Calculated properties

Compound & Space group & System & Method & Result \\
\hline
Fe8Co5Ni3 intermetallic & P4mm, No. 99 & Ru_Fe (site 8 of 8), 6.25% Ru-doped & r2SCAN & density of states within about 0.4 eV of the Fermi level 0.762 states/eV per atom; spin polarisation near the Fermi level -64.71 %; net spin moment of the cell 69.73 μB; largest spin moment on one atom 3.180 μB \\
magnesium titanium tin carbide MgTi4SnC2 & P-6m2, No. 187 & - & optB88-vdW & density of states within about 0.4 eV of the Fermi level 0.610 states/eV per atom \\
half-Heusler MgPtSn & - & neutral V_Mg, calculated in a cell of 24 atoms & MS2 & density of states within about 0.4 eV of the Fermi level 0.458 states/eV per atom \\
SrMgPt2Zn intermetallic & I-4m2, No. 119 & - & WC & density of states within about 0.4 eV of the Fermi level 0.343 states/eV per atom \\
Ca2YAu2AgIn3 & Cm, No. 8 & Cd_Ca, site fraction 1/6 & r2SCAN & density of states within about 0.4 eV of the Fermi level 0.447 states/eV per atom \\
CrNi7 intermetallic & Fm-3m, No. 225 & Pd_Ni (next to 12 Ni), site fraction 1/28 & r2SCAN & density of states within about 0.4 eV of the Fermi level 1.204 states/eV per atom; spin polarisation near the Fermi level -25.01 %; net spin moment of the cell 28.1 μB; largest spin moment on one atom 2.779 μB \\
Hf6CN & P-31c, No. 163 & Cl_C, 25% Cl-doped & r2SCAN & density of states within about 0.4 eV of the Fermi level 0.560 states/eV per atom \\
damiaoite (PtIn2) & - & Sc_In, site fraction 1/16 & HSE06 & density of states within about 0.4 eV of the Fermi level 0.376 states/eV per atom \\